First-principles data

crystal & space group & case & method & surface energy γ [J/m²] \\
\hline
ordered Mg$_{0.5}$Cd$_{0.5}$P$_{2}$ & #7 & (010) surface & DFT-r2SCAN & 0.90 \\
HgS & #62 & (011) surface & r2SCAN+D4 & 0.27 \\
Fe$_{2}$NiPd & #123 & (111) surface & DFT-r2SCAN & 2.03 \\
spinel Mg$_{2}$GeO$_{4}$ & - & (100) surface & DFT-r2SCAN & 1.66 \\